Relaxed structures from a DFT study of H2O adsorbed on Si-terminated PtSi(011) (axes b < a < c) precovered with 7.6 O per nm²

They can include metastable forms and reference structures, such as a clean host or a free molecule. Learned potentials proposed many of the starting structures, and made any amorphous part.

A slab (O12Pt48Si48), relaxed in rev-vdW-DF2 with the first 48 atoms held:
108
Lattice="13.2958 0 0 -5.9615 11.8844 0 0 0 22.5" pbc="T T F"
Si 6.135 1.099 6
Si 12.101 1.52 6
Si 1.321 4.07 6
Si 7.286 4.491 6
Si -3.494 7.041 6
Si 2.472 7.462 6
Si 4.988 10.012 6
Si -2.342 10.433 6
Pt 3.877 0.831 6.859
Pt 8.06 2.352 6.859
Pt -0.938 3.802 6.859
Pt 3.245 5.323 6.859
Pt 7.544 6.773 6.859
Pt -1.569 8.294 6.859
Pt 2.729 9.744 6.859
Pt 6.912 11.265 6.859
Pt 10.164 0.376 7.21
Pt 1.167 1.826 7.21
Pt 5.35 3.347 7.21
Pt 9.648 4.797 7.21
Pt 0.535 6.318 7.21
Pt 4.834 7.768 7.21
Pt -4.279 9.289 7.21
Pt 0.019 10.739 7.21
Si 7.906 0.108 8.069
Si 10.422 2.658 8.069
Si 3.091 3.079 8.069
Si 5.607 5.629 8.069
Si -1.723 6.051 8.069
Si 0.793 8.601 8.069
Si 6.758 9.022 8.069
Si -4.021 11.572 8.069
Si 4.608 0.151 9.099
Si 7.124 2.701 9.099
Si -0.206 3.122 9.099
Si 2.31 5.672 9.099
Si 8.275 6.093 9.099
Si -2.505 8.643 9.099
Si 3.461 9.065 9.099
Si 5.977 11.615 9.099
Pt 0.567 0.984 9.958
Pt 4.866 2.433 9.958
Pt 9.049 3.955 9.958
Pt 0.051 5.405 9.958
Pt 4.234 6.926 9.958
Pt 8.533 8.376 9.958
Pt -0.58 9.897 9.958
Pt 3.719 11.347 9.958
Pt 6.93 0.439 10.191
Pt 11.144 1.94 10.212
Pt 2.142 3.449 10.189
Pt 6.336 4.923 10.181
Pt -2.68 6.403 10.211
Pt 1.547 7.898 10.236
Pt 5.812 9.419 10.241
Pt -3.282 10.862 10.177
Si 6.615 7.233 10.927
Si 2.969 1.261 11.018
Si 8.849 1.632 11.062
Si -1.9 4.291 11.083
Si -0.716 7.658 11.057
Si 4.064 4.567 11.169
Si 1.608 10.193 11.202
Si 7.822 10.49 11.321
Si 12.692 0.927 12.233
Si 8.218 4.114 12.28
Si 3.08 6.999 12.269
Si 4.331 10.335 12.276
Pt -3.661 9.448 12.604
Pt 1.365 2.213 12.678
Pt 0.818 6.463 12.654
Pt 5.178 8.037 12.704
Pt 5.777 3.866 12.763
Pt 10.286 0.803 12.856
Pt 7.412 6.276 12.883
Pt -1.301 3.127 12.977
Pt 0.3 11.423 13
Pt 3.538 0.281 13.091
Pt 7.768 1.948 13.202
Pt -1.7 7.614 13.163
Pt 2.369 9.321 13.206
Pt 6.587 10.713 13.348
Pt 10.123 5.274 13.393
Pt 3.105 4.68 13.478
Si 0.691 4.334 13.653
Si -1.504 10.001 13.652
Si 5.369 1.723 13.773
Si 9.165 7.521 13.869
Si 5.164 5.912 13.985
Si 9.87 2.902 14.192
Si 2.469 11.598 14.206
Si 1.628 0.781 14.52
Si -1.118 5.812 14.737
Si 6.72 7.848 14.94
O 1.405 8.384 14.946
O -5.379 11.536 14.882
Si 3.265 2.916 15.034
O 6.104 9.31 14.982
Si -0.154 8.265 15.116
O -0.068 4.586 15.15
O 4.74 2.208 15.27
O 8.341 7.788 15.317
O -1.075 9.631 15.251
O 5.799 6.528 15.429
O 2.175 1.847 15.691
O 9.795 3.127 15.723
O 2.673 11.526 15.735
O -0.803 6.969 15.911

A slab (O12Pt48Si48), relaxed in rev-vdW-DF2 with the first 48 atoms held:
108
Lattice="13.2958 0 0 -5.9615 11.8844 0 0 0 22.5" pbc="T T F"
Si 6.135 1.099 6
Si 12.101 1.52 6
Si 1.321 4.07 6
Si 7.286 4.491 6
Si -3.494 7.041 6
Si 2.472 7.462 6
Si 4.988 10.012 6
Si -2.342 10.433 6
Pt 3.877 0.831 6.859
Pt 8.06 2.352 6.859
Pt -0.938 3.802 6.859
Pt 3.245 5.323 6.859
Pt 7.544 6.773 6.859
Pt -1.569 8.294 6.859
Pt 2.729 9.744 6.859
Pt 6.912 11.265 6.859
Pt 10.164 0.376 7.21
Pt 1.167 1.826 7.21
Pt 5.35 3.347 7.21
Pt 9.648 4.797 7.21
Pt 0.535 6.318 7.21
Pt 4.834 7.768 7.21
Pt -4.279 9.289 7.21
Pt 0.019 10.739 7.21
Si 7.906 0.108 8.069
Si 10.422 2.658 8.069
Si 3.091 3.079 8.069
Si 5.607 5.629 8.069
Si -1.723 6.051 8.069
Si 0.793 8.601 8.069
Si 6.758 9.022 8.069
Si -4.021 11.572 8.069
Si 4.608 0.151 9.099
Si 7.124 2.701 9.099
Si -0.206 3.122 9.099
Si 2.31 5.672 9.099
Si 8.275 6.093 9.099
Si -2.505 8.643 9.099
Si 3.461 9.065 9.099
Si 5.977 11.615 9.099
Pt 0.567 0.984 9.958
Pt 4.866 2.433 9.958
Pt 9.049 3.955 9.958
Pt 0.051 5.405 9.958
Pt 4.234 6.926 9.958
Pt 8.533 8.376 9.958
Pt -0.58 9.897 9.958
Pt 3.719 11.347 9.958
Pt 6.942 0.44 10.189
Pt 11.157 1.957 10.233
Pt 2.114 3.377 10.188
Pt 6.301 4.912 10.235
Pt -2.688 6.379 10.208
Pt 1.576 7.926 10.234
Pt 5.763 9.381 10.216
Pt -3.277 10.87 10.202
Si 6.533 7.248 11.002
Si -0.737 7.692 10.952
Si 2.97 1.253 11.117
Si 8.902 1.598 11.062
Si -1.869 4.262 11.142
Si 7.767 10.532 11.124
Si 1.733 10.2 11.2
Si 4.103 4.305 11.383
Si -0.579 1.227 12.143
Si 8.227 3.946 12.25
Si 3.068 6.377 12.168
Si 4.366 10.332 12.383
Pt 0.746 6.563 12.602
Pt -0.107 11.299 12.644
Pt 7.415 6.145 12.849
Pt -3.867 9.547 12.773
Pt 10.528 0.805 12.898
Pt 1.371 2.223 12.921
Pt 5.928 3.554 12.864
Pt 5.995 8.68 12.943
Pt -1.846 7.734 12.984
Pt 10.047 5.23 13.249
Pt 3.336 0.351 13.347
Pt 7.981 1.711 13.26
Pt -1.171 3.378 13.299
Pt 2.33 9.505 13.298
Pt 7.181 11.131 13.254
O 4.117 6.689 13.447
Si 1.006 4.479 13.703
Si -1.755 10.039 13.81
Pt 3.508 3.876 13.941
Si 9.133 7.464 13.864
Si 5.777 1.365 13.954
Si 5.201 5.557 14.095
Si -1.063 5.8 14.18
Si 9.92 2.914 14.289
Si 2.801 11.587 14.361
Si 6.751 7.613 14.843
O 1.321 8.442 14.837
Si 1.446 0.789 14.902
Si -0.225 8.146 14.953
O 1.846 4.524 15.088
Si 3.671 1.95 15.172
O -1.167 9.472 15.289
O 5.852 6.338 15.431
O 8.329 7.7 15.353
O -5.72 11.773 15.364
O 5.21 1.522 15.55
O -0.721 6.685 15.584
O 9.677 3.089 15.805
O 3.039 11.268 15.851
O 2.387 1.515 16.101

A slab (H2O13Pt48Si48), relaxed in rev-vdW-DF2 with the first 48 atoms held:
111
Lattice="13.2958 0 0 -5.9615 11.8844 0 0 0 25" pbc="T T F"
Si 6.135 1.099 6
Si 12.101 1.52 6
Si 1.321 4.07 6
Si 7.286 4.491 6
Si -3.494 7.041 6
Si 2.472 7.462 6
Si 4.988 10.012 6
Si -2.342 10.433 6
Pt 3.877 0.831 6.859
Pt 8.06 2.352 6.859
Pt -0.938 3.802 6.859
Pt 3.245 5.323 6.859
Pt 7.544 6.773 6.859
Pt -1.569 8.294 6.859
Pt 2.729 9.744 6.859
Pt 6.912 11.265 6.859
Pt 10.164 0.376 7.21
Pt 1.167 1.826 7.21
Pt 5.35 3.347 7.21
Pt 9.648 4.797 7.21
Pt 0.535 6.318 7.21
Pt 4.834 7.768 7.21
Pt -4.279 9.289 7.21
Pt 0.019 10.739 7.21
Si 7.906 0.108 8.069
Si 10.422 2.658 8.069
Si 3.091 3.079 8.069
Si 5.607 5.629 8.069
Si -1.723 6.051 8.069
Si 0.793 8.601 8.069
Si 6.758 9.022 8.069
Si -4.021 11.572 8.069
Si 4.608 0.151 9.099
Si 7.124 2.701 9.099
Si -0.206 3.122 9.099
Si 2.31 5.672 9.099
Si 8.275 6.093 9.099
Si -2.505 8.643 9.099
Si 3.461 9.065 9.099
Si 5.977 11.615 9.099
Pt 0.567 0.984 9.958
Pt 4.866 2.433 9.958
Pt 9.049 3.955 9.958
Pt 0.051 5.405 9.958
Pt 4.234 6.926 9.958
Pt 8.533 8.376 9.958
Pt -0.58 9.897 9.958
Pt 3.719 11.347 9.958
Pt -2.696 6.392 10.145
Pt 6.933 0.41 10.17
Pt 11.159 2.027 10.25
Pt 2.138 3.437 10.193
Pt 6.34 4.875 10.173
Pt 5.817 9.406 10.227
Pt -3.279 10.835 10.191
Pt 1.5 7.902 10.285
Si 6.654 7.195 10.918
Si 3.029 1.238 11.008
Si 8.747 1.803 11.051
Si 4.115 4.532 11.075
Si -0.83 7.678 11.095
Si -1.81 4.264 11.216
Si 1.709 10.146 11.199
Si 7.823 10.487 11.176
Si 12.717 1.091 12.265
Si 2.912 7.162 12.26
Si 4.35 10.406 12.26
Pt 9.698 5.152 12.598
Pt 5.184 8.082 12.637
Pt 10.32 0.899 12.701
Pt 1.52 2.186 12.709
Pt 0.567 6.444 12.705
Pt 7.414 1.749 12.943
Pt 7.174 6.067 12.876
Pt 0.322 11.086 12.856
Pt 3.743 0.2 13.003
Pt 5.517 3.806 13.044
Pt -3.839 9.787 13.032
Pt 2.941 4.931 13.09
Pt -2.188 7.498 13.061
Pt 6.692 10.724 13.229
Pt 2.537 9.351 13.374
Pt -1.541 3.307 13.482
Si 8.005 3.891 13.635
Si 8.749 7.628 13.658
Si -1.447 9.741 13.675
Si 0.662 4.199 13.832
Si 1.392 0.009 13.947
Si 4.948 6.021 13.961
Si 2.509 11.746 14.076
Si 4.815 1.902 14.328
Si -1.701 5.579 14.456
Si 9.853 2.075 14.781
Si 0.207 7.646 14.801
O 6.192 1.359 14.946
Si 6.242 8.154 14.889
Si 2.029 2.286 15.036
O -0.779 9.006 15.017
O 8.795 3.417 15.112
O 7.878 7.791 15.1
O 1.713 8.1 15.07
O 5.968 9.692 15.175
O 9.08 0.697 15.424
O 1.416 0.785 15.447
O 3.614 2.346 15.429
O 1.181 3.656 15.4
O 5.338 6.811 15.405
O -0.644 6.38 15.541
H 9.671 4.545 15.657
O 10.46 5.198 15.864
H 10.266 5.886 16.529

A slab (H2O13Pt48Si48), relaxed in rev-vdW-DF2 with the first 48 atoms held:
111
Lattice="13.2958 0 0 -5.9615 11.8844 0 0 0 25" pbc="T T F"
Si 6.135 1.099 6
Si 12.101 1.52 6
Si 1.321 4.07 6
Si 7.286 4.491 6
Si -3.494 7.041 6
Si 2.472 7.462 6
Si 4.988 10.012 6
Si -2.342 10.433 6
Pt 3.877 0.831 6.859
Pt 8.06 2.352 6.859
Pt -0.938 3.802 6.859
Pt 3.245 5.323 6.859
Pt 7.544 6.773 6.859
Pt -1.569 8.294 6.859
Pt 2.729 9.744 6.859
Pt 6.912 11.265 6.859
Pt 10.164 0.376 7.21
Pt 1.167 1.826 7.21
Pt 5.35 3.347 7.21
Pt 9.648 4.797 7.21
Pt 0.535 6.318 7.21
Pt 4.834 7.768 7.21
Pt -4.279 9.289 7.21
Pt 0.019 10.739 7.21
Si 7.906 0.108 8.069
Si 10.422 2.658 8.069
Si 3.091 3.079 8.069
Si 5.607 5.629 8.069
Si -1.723 6.051 8.069
Si 0.793 8.601 8.069
Si 6.758 9.022 8.069
Si -4.021 11.572 8.069
Si 4.608 0.151 9.099
Si 7.124 2.701 9.099
Si -0.206 3.122 9.099
Si 2.31 5.672 9.099
Si 8.275 6.093 9.099
Si -2.505 8.643 9.099
Si 3.461 9.065 9.099
Si 5.977 11.615 9.099
Pt 0.567 0.984 9.958
Pt 4.866 2.433 9.958
Pt 9.049 3.955 9.958
Pt 0.051 5.405 9.958
Pt 4.234 6.926 9.958
Pt 8.533 8.376 9.958
Pt -0.58 9.897 9.958
Pt 3.719 11.347 9.958
Pt 6.914 0.407 10.187
Pt 2.168 3.432 10.247
Pt 6.344 4.888 10.15
Pt -2.698 6.354 10.194
Pt 5.823 9.388 10.229
Pt -3.287 10.88 10.173
Pt 11.176 2.009 10.257
Pt 1.542 7.958 10.254
Si 8.801 1.765 10.945
Si 6.734 7.157 10.97
Si -0.815 7.71 10.99
Si 3.052 1.212 11.132
Si 4.098 4.596 11.136
Si 11.16 4.254 11.307
Si 1.525 10.205 11.307
Si 7.693 10.596 11.319
Si 12.677 1.074 12.281
Si 0.67 4.405 12.268
Si 3.077 6.998 12.277
Si 4.394 10.323 12.256
Pt 5.25 7.991 12.625
Pt -3.888 9.53 12.553
Pt 10.22 0.882 12.677
Pt 1.457 2.172 12.692
Pt 0.68 6.777 12.7
Pt 5.667 3.748 12.779
Pt 7.505 1.748 12.881
Pt 7.368 5.924 12.88
Pt -2.024 7.65 12.975
Pt 3.496 0.023 13.183
Pt 0.271 11.254 13.235
Pt -1.246 3.351 13.331
Pt 9.988 5.279 13.278
Pt 2.433 9.294 13.289
Pt 3.013 4.728 13.355
Pt 6.451 10.846 13.406
Si 5.185 1.593 13.737
Si 8.278 3.746 13.742
Si 8.874 7.53 13.685
Si -1.391 9.726 13.829
Si 5.107 5.905 13.936
Si 2.546 11.629 14.05
Si -1.047 5.678 14.115
Si 1.603 0.74 14.566
Si 6.272 8.111 14.864
O -5.414 11.515 14.945
Si 9.929 1.789 14.971
Si 0.363 7.745 14.985
O 7.929 7.95 15.007
Si 3.105 3.032 15.067
O 4.589 2.273 15.165
O 8.843 3.054 15.168
O -0.731 8.997 15.206
O 5.765 9.587 15.157
O 11.428 2.221 15.258
O 1.868 8.139 15.285
O 5.512 6.685 15.391
O 9.122 0.395 15.479
O -0.39 6.322 15.531
O 2.072 1.871 15.708
H 2.972 4.943 16.617
O 3.12 3.977 16.726
H 2.47 3.615 17.366

A slab (H2O13Pt48Si48), relaxed in rev-vdW-DF2 with the first 48 atoms held:
111
Lattice="13.2958 0 0 -5.9615 11.8844 0 0 0 25" pbc="T T F"
Si 6.135 1.099 6
Si 12.101 1.52 6
Si 1.321 4.07 6
Si 7.286 4.491 6
Si -3.494 7.041 6
Si 2.472 7.462 6
Si 4.988 10.012 6
Si -2.342 10.433 6
Pt 3.877 0.831 6.859
Pt 8.06 2.352 6.859
Pt -0.938 3.802 6.859
Pt 3.245 5.323 6.859
Pt 7.544 6.773 6.859
Pt -1.569 8.294 6.859
Pt 2.729 9.744 6.859
Pt 6.912 11.265 6.859
Pt 10.164 0.376 7.21
Pt 1.167 1.826 7.21
Pt 5.35 3.347 7.21
Pt 9.648 4.797 7.21
Pt 0.535 6.318 7.21
Pt 4.834 7.768 7.21
Pt -4.279 9.289 7.21
Pt 0.019 10.739 7.21
Si 7.906 0.108 8.069
Si 10.422 2.658 8.069
Si 3.091 3.079 8.069
Si 5.607 5.629 8.069
Si -1.723 6.051 8.069
Si 0.793 8.601 8.069
Si 6.758 9.022 8.069
Si -4.021 11.572 8.069
Si 4.608 0.151 9.099
Si 7.124 2.701 9.099
Si -0.206 3.122 9.099
Si 2.31 5.672 9.099
Si 8.275 6.093 9.099
Si -2.505 8.643 9.099
Si 3.461 9.065 9.099
Si 5.977 11.615 9.099
Pt 0.567 0.984 9.958
Pt 4.866 2.433 9.958
Pt 9.049 3.955 9.958
Pt 0.051 5.405 9.958
Pt 4.234 6.926 9.958
Pt 8.533 8.376 9.958
Pt -0.58 9.897 9.958
Pt 3.719 11.347 9.958
Pt 6.356 4.873 10.149
Pt -2.685 6.378 10.146
Pt 6.937 0.395 10.202
Pt 11.177 2.005 10.239
Pt 2.139 3.41 10.212
Pt 5.812 9.415 10.211
Pt -3.271 10.887 10.15
Pt 1.496 7.945 10.315
Si 6.658 7.192 10.889
Si 8.784 1.78 10.985
Si 4.116 4.545 11.027
Si 3.015 1.243 11.101
Si -0.815 7.639 11.098
Si -1.726 4.207 11.242
Si 7.763 10.526 11.32
Si 1.37 10.21 11.439
Si 4.258 10.412 12.213
Si 12.681 1.025 12.276
Si 2.94 7.217 12.264
Pt -3.637 9.421 12.428
Pt 9.831 5.077 12.601
Pt 5.214 8.047 12.594
Pt 10.265 0.965 12.703
Pt 0.659 6.419 12.722
Pt 1.471 2.135 12.836
Pt 7.329 6.046 12.809
Pt 7.412 1.761 12.907
Pt 5.627 3.836 12.902
Pt 3.061 4.959 13.067
Pt -2.015 7.345 13.141
Pt -2.433 11.872 13.116
Pt 6.38 10.713 13.294
Pt 2.449 9.395 13.397
Pt 0.246 11.251 13.383
Pt -1.371 3.273 13.597
Si 8.104 3.85 13.596
Si 8.85 7.601 13.617
Si 5.004 1.711 13.774
Si -1.495 9.683 13.755
Si 0.814 4.26 13.855
Si 5.107 5.985 13.897
Si 2.549 11.817 14.125
Si 1.611 0.291 14.475
Si -1.616 5.466 14.601
Si 9.981 2.068 14.825
Si 6.246 8.148 14.828
O -5.445 11.084 14.764
Si 0.147 7.609 14.853
Si 2.543 2.597 14.993
O 7.919 8.001 14.966
O 4.181 2.434 15.107
O 8.873 3.397 15.096
O 1.63 8.158 15.076
O -0.929 8.91 15.136
O 5.654 9.591 15.133
O 1.719 3.993 15.339
O 5.504 6.721 15.362
O 9.137 0.733 15.488
H 9.693 4.49 15.688
O -0.554 6.292 15.653
O 1.937 1.273 15.78
O 10.485 5.137 15.958
H 10.239 5.866 16.56

A slab (H2O13Pt48Si48), relaxed in rev-vdW-DF2 with the first 48 atoms held:
111
Lattice="13.2958 0 0 -5.9615 11.8844 0 0 0 25" pbc="T T F"
Si 6.135 1.099 6
Si 12.101 1.52 6
Si 1.321 4.07 6
Si 7.286 4.491 6
Si -3.494 7.041 6
Si 2.472 7.462 6
Si 4.988 10.012 6
Si -2.342 10.433 6
Pt 3.877 0.831 6.859
Pt 8.06 2.352 6.859
Pt -0.938 3.802 6.859
Pt 3.245 5.323 6.859
Pt 7.544 6.773 6.859
Pt -1.569 8.294 6.859
Pt 2.729 9.744 6.859
Pt 6.912 11.265 6.859
Pt 10.164 0.376 7.21
Pt 1.167 1.826 7.21
Pt 5.35 3.347 7.21
Pt 9.648 4.797 7.21
Pt 0.535 6.318 7.21
Pt 4.834 7.768 7.21
Pt -4.279 9.289 7.21
Pt 0.019 10.739 7.21
Si 7.906 0.108 8.069
Si 10.422 2.658 8.069
Si 3.091 3.079 8.069
Si 5.607 5.629 8.069
Si -1.723 6.051 8.069
Si 0.793 8.601 8.069
Si 6.758 9.022 8.069
Si -4.021 11.572 8.069
Si 4.608 0.151 9.099
Si 7.124 2.701 9.099
Si -0.206 3.122 9.099
Si 2.31 5.672 9.099
Si 8.275 6.093 9.099
Si -2.505 8.643 9.099
Si 3.461 9.065 9.099
Si 5.977 11.615 9.099
Pt 0.567 0.984 9.958
Pt 4.866 2.433 9.958
Pt 9.049 3.955 9.958
Pt 0.051 5.405 9.958
Pt 4.234 6.926 9.958
Pt 8.533 8.376 9.958
Pt -0.58 9.897 9.958
Pt 3.719 11.347 9.958
Pt 6.923 0.396 10.176
Pt 11.176 2.019 10.212
Pt 2.111 3.401 10.24
Pt 6.361 4.931 10.238
Pt -2.671 6.388 10.178
Pt 1.551 7.881 10.217
Pt -3.268 10.832 10.199
Pt 5.743 9.412 10.258
Si 6.536 7.271 10.879
Si 8.791 1.698 11.007
Si 4.027 4.656 10.999
Si -0.726 7.638 11.039
Si 2.974 1.26 11.067
Si 1.7 10.128 11.139
Si 7.824 10.559 11.124
Si -1.788 4.229 11.229
Si 7.954 4.03 12.202
Si 5.117 10.277 12.509
Pt 10.442 0.727 12.605
Pt 1.175 1.856 12.671
Pt 5.583 3.758 12.726
Pt 0.77 6.283 12.669
Pt 4.883 7.814 12.743
Pt 4.08 0.171 12.81
Pt 9.817 5.264 12.777
Pt 7.338 6.394 12.839
Pt 7.585 1.856 13.035
Pt 0.571 11.082 13.035
Pt 3.116 4.993 13.134
Pt -1.688 7.354 13.144
Pt 2.926 9.667 13.189
Pt -3.179 9.614 13.388
Pt 7.359 10.175 13.394
Pt -1.561 3.294 13.513
Si 12.636 0.555 13.565
Si 0.759 4.027 13.676
Si 2.687 7.316 13.696
Si 9.278 7.456 13.798
Si -0.865 9.488 13.923
Si 5.27 5.751 13.999
Si -4.013 11.69 13.972
Si 8.637 0.007 14.109
Si 5.014 1.935 14.145
Si -1.732 5.369 14.623
O 6.372 1.525 14.921
Si 10.735 1.481 14.935
Si 2.183 2.195 14.868
Si 0.343 7.18 14.896
O 3.772 2.435 15.147
Si 7.014 7.473 15.053
O 12.154 0.625 15.191
O 1.322 3.548 15.247
O 1.982 7.291 15.24
O 6.68 9.006 15.207
O -0.211 8.715 15.266
O 1.89 0.65 15.427
O 8.653 7.149 15.416
O 9.399 0.582 15.495
O 5.941 6.247 15.48
O -0.535 5.989 15.664
H 9.859 4.342 15.928
H 9.572 5.946 15.928
O 10.304 5.215 16.008

A slab (O12Pt48Si48), relaxed in rev-vdW-DF2 with the first 48 atoms held:
108
Lattice="13.2958 0 0 -5.9615 11.8844 0 0 0 25" pbc="T T F"
Si 6.135 1.099 6
Si 12.101 1.52 6
Si 1.321 4.07 6
Si 7.286 4.491 6
Si -3.494 7.041 6
Si 2.472 7.462 6
Si 4.988 10.012 6
Si -2.342 10.433 6
Pt 3.877 0.831 6.859
Pt 8.06 2.352 6.859
Pt -0.938 3.802 6.859
Pt 3.245 5.323 6.859
Pt 7.544 6.773 6.859
Pt -1.569 8.294 6.859
Pt 2.729 9.744 6.859
Pt 6.912 11.265 6.859
Pt 10.164 0.376 7.21
Pt 1.167 1.826 7.21
Pt 5.35 3.347 7.21
Pt 9.648 4.797 7.21
Pt 0.535 6.318 7.21
Pt 4.834 7.768 7.21
Pt -4.279 9.289 7.21
Pt 0.019 10.739 7.21
Si 7.906 0.108 8.069
Si 10.422 2.658 8.069
Si 3.091 3.079 8.069
Si 5.607 5.629 8.069
Si -1.723 6.051 8.069
Si 0.793 8.601 8.069
Si 6.758 9.022 8.069
Si -4.021 11.572 8.069
Si 4.608 0.151 9.099
Si 7.124 2.701 9.099
Si -0.206 3.122 9.099
Si 2.31 5.672 9.099
Si 8.275 6.093 9.099
Si -2.505 8.643 9.099
Si 3.461 9.065 9.099
Si 5.977 11.615 9.099
Pt 0.567 0.984 9.958
Pt 4.866 2.433 9.958
Pt 9.049 3.955 9.958
Pt 0.051 5.405 9.958
Pt 4.234 6.926 9.958
Pt 8.533 8.376 9.958
Pt -0.58 9.897 9.958
Pt 3.719 11.347 9.958
Pt 6.916 0.395 10.173
Pt 11.161 2 10.21
Pt 2.113 3.399 10.238
Pt 6.369 4.935 10.235
Pt -2.686 6.36 10.192
Pt 1.552 7.882 10.228
Pt 5.75 9.405 10.243
Pt -3.268 10.832 10.199
Si 6.55 7.265 10.904
Si 2.987 1.254 11.048
Si 8.777 1.709 10.998
Si 4.043 4.646 10.999
Si -0.728 7.644 10.982
Si 7.831 10.561 11.137
Si -1.861 4.225 11.188
Si 1.697 10.135 11.152
Si 8.025 4.09 12.236
Si 5.137 10.291 12.472
Pt 10.36 0.689 12.615
Pt 1.208 1.813 12.673
Pt 0.723 6.343 12.711
Pt 4.878 7.857 12.718
Pt 4.027 0.193 12.846
Pt 5.595 3.816 12.751
Pt 7.373 6.424 12.876
Pt 7.566 1.91 13.006
Pt -1.728 7.478 13.046
Pt 0.534 11.12 13.017
Pt 3.143 5.164 13.108
Pt 9.867 5.273 13.074
Pt 2.952 9.782 13.207
Pt -1.537 3.181 13.38
Pt 7.328 10.223 13.405
Pt -3.244 9.623 13.458
Si 12.586 0.609 13.561
Si 0.922 4.009 13.568
Si 2.661 7.468 13.687
Si -0.909 9.544 13.916
Si 5.305 5.813 14.01
Si 9.264 7.455 13.976
Si -4.06 11.696 14.049
Si 5.024 1.964 14.14
Si 8.539 0.091 14.163
Si -1.231 5.388 14.154
O 6.376 1.506 14.906
Si 10.694 1.523 14.931
Si 2.205 2.195 14.892
Si 0.377 7.281 14.956
Si 6.938 7.609 15.108
O 12.09 0.634 15.192
O 3.791 2.436 15.166
O 1.355 3.57 15.192
O 6.517 9.128 15.195
O 2.005 7.397 15.265
O -0.248 8.78 15.27
O 1.862 0.682 15.49
O 9.334 0.693 15.517
O 5.873 6.366 15.498
O 8.534 7.337 15.504
O -0.543 6.036 15.576
